First-principles data

HSE06 ΔSCF on r2SCAN geometries predicts that amorphous InGaZnO4 of low density (5.53 g/cm³) (defect-free, quenched sample 4) (remark: such values missed their lab check; a learned potential made the glass) has a mean O 1s − In 3d core-level binding energy difference minus that of crystalline In2O3 of 0.21 eV, a change in the mean core-level separation E_b(O 1s) − E_b(Ga 2p) compared with the β-Ga2O3 crystal of -0.28 eV and a mean O 1s − Zn 2p core-level binding energy difference minus that of crystalline ZnO of -0.32 eV.
r2SCAN+rVV10//rev-vdW-DF2 predicts that the reaction H2O* → OH* + H* on Mo(110) precovered with 2.3 (Cp) per nm² (1.75 nm² cell) (remark: the same calculation in rev-vdW-DF2 missed its lab check on clean surfaces' barriers; the clean surface's cell may differ in width) has a change in transition-state energy from the clean surface, with both energies relative to the gas of 0.11 eV.
r2SCAN-D4//ωB97X-D3(BJ) predicts that the gas-phase dissociative electron attachment e⁻ + GeCl3(dmae) → GeCl2(dmae)⁻ (rearranged) + Cl (dmae: 2-dimethylaminoethoxo) (remark: not checked against measurements) has a thermochemical threshold at 0 K of 0.57 eV.
ωB97X-D3(BJ) gives H + SiHCl3 → HCl + SiHCl2 (abstraction, gas phase) a bond length r(Si–Cl) (reactant 1, reacting bond) of 2.03 Å, a Mayer bond index for the Si-Cl bond that reacts in the first reactant of 1.22 and a Hirshfeld atomic charge on silicon in reactant 1 of 0.35 e.
PBEsol on r2SCAN+rVV10 geometries gives anatase TiO2 with 1 Nd for Ti and 1 F for O in 8 formula units (lowest arrangement found, stress-free, space group Cm, the ideal anatase cell's axes a ≤ b) (remark: this method missed its lab check; its symmetry isn't settled) an electronic dielectric constant along a of 5.71, an ε_∞ along b of 6.27 and an optical dielectric constant along the c axis of 5.70.
ωB97M-V//PBE0-D3(BJ) gives the gas-phase reaction Si(NMe2)3(NEtMe) → SiH(NMe2)3 + MeN=CHMe (remark: not checked against measurements) an enthalpy change of the reaction at 298 K of 150.0 kJ mol⁻¹, a ΔG (298 K, 1 bar) of 93 kJ mol⁻¹, a ΔG (500 K, 1 bar) of 53 kJ mol⁻¹ and a ΔG (700 K, 1 bar) of 14 kJ mol⁻¹.
PBE0-D3(BJ) predicts that the gas-phase reaction SiH2(CH3)2 → SiHCH3 + CH4 has an abs(ν_imag) at the TS of 1220 cm-1, a d(Si–C) at the transition state for the bond being cleaved of 2.235 Å, a d(Si–H) at the transition state for the bond being cleaved of 1.518 Å and a C-H bond length in the transition state (forming bond) of 1.497 Å.
r2SCAN+rVV10 gives polar orthorhombic ZrO2 (space group Pca2_1) with 3.12% of the cations replaced by Y and 1.56% of the anions replaced by F (stress-free, one quasi-random Zr31YO63F cell, uniform polarization reversal with the polar and spacer layers swapping roles) (remark: not checked against measurements) a switching barrier E_b of 48.4 meV per formula unit, an E_reversed − E_initial (dopants fixed in place) of 15.9 meV per formula unit and a P_s = ΔP/2 along the c axis of 52.2 μC/cm².